When Zr3Zn2O (P4132) is calculated with r²SCAN (remark: the magnetic order is undecided), the net moment is 0.10 μB per atom.
We ran r²SCAN on GdAsTe (Pnma, orthorhombic) and found that its net moment is 0.00 μB per atom.